First-principles data

saddle-point configuration for an inward H hop at the Al-terminated NiAl(100) surface, weakest-bound atom of a 10.6 atoms/nm² H adlayer (7 per supercell), between its preferred adsorption site and its preferred subsurface site in the top 2.15 Å, others still adsorbed by rev-vdW-DF2 → frozen-host vibration frequency of the hydrogen atom for the softer of its two modes transverse to the path 1416 1/cm, higher frequency of the two H modes orthogonal to the reaction coordinate in a rigid host 1485 1/cm